S on the Ti sublattice at the (101) twin in C54 TiSi2 (1.24 solutes/nm², a < b < c setting) was studied in PBEsol (remark: not checked against measurements), where its segregation energy from the same sort of site in bulk TiSi2 (negative if bound) at the most stable site equals -0.37 eV.